| compound | space group | system | functional | remark | result | measured |
|---|---|---|---|---|---|---|
| Sr$_2$NiCuAs$_2$ | P-6m2, No. 187 | V$_{As}^{0}$ center (next to 3 Ni), 24-atom simulation cell | DFT-PBEsol | doubtful | density of states within about 0.4 eV of the Fermi level 0.446 states/eV per atom | - |
| La$_2$CdZnAs$_2$O$_2$ | P-4m2, No. 115 | O$_{i}^{0}$ center, relative to the pure elements, supercell of 32 atoms | DFT-HSE06 | doubtful: it includes the strain energy of another functional's geometry | formation energy -1.7 eV | - |
| Ti$_4$RuIr$_7$Al$_4$ | Amm2, No. 38 | middle pair | DFT-HSE06 | doubtful: it includes the strain energy of another functional's geometry | interaction energy of the pair (negative for attraction) 0.028 eV | - |
| ZnSe (zinc selenide) | R3m, No. 160 | (11-20) surface plane, d$_{slab}$ = 6.0 Å | DFT-r2SCAN | - | ionization energy 6.1 eV | ZnSe (F-43m): ionisation energy = 6.7 eV (approximate) |
| In3Al2P4As | C2 | - | DFT-PBEsol | - | calculated smallest direct gap 1.299 eV | - |
| Fe$_4$CoIr$_7$ | Cmmm, No. 65 | - | DFT-r2SCAN | not the ground state | calculated band gap 0.0 eV | - |
| Zr$_3$FeN | Cmcm, No. 63 | - | r2SCAN+rVV10 | - | volume 16 Å³ per atom | - |
| V$_2$Co$_2$Zn | P4/mbm, No. 127 | (100) surface plane, d$_{slab}$ = 10.1 Å | DFT-PBEsol | - | density of states within about 0.2 eV of the Fermi level 1.032 states/eV per atom; spin polarisation near the Fermi level 17.37 %; largest spin moment on one atom 1.095 μB | - |